| formula | system | functional | remark | mean ICOHP of the intact back bonds to Ga before the modification (surface N bonded to 1 H of the added atoms) [eV] | mean ICOHP of the intact back bonds to Ga after the modification (surface N bonded to 1 H of the added atoms) [eV] |
|---|---|---|---|---|---|
| GaN(0001) with 3.8 × 10¹⁴ HF/cm² adsorbed on an initial termination of 75% Ga–OH and 25% Ga–H2O | 1.05 nm^2 surface supercell | r2SCAN+rVV10 | a rebuilt layer, which a real surface needn't reach; from a provisional projection; the polar slab has an unscreened field; the starting surface has a lower form | -5.79 | -5.60 |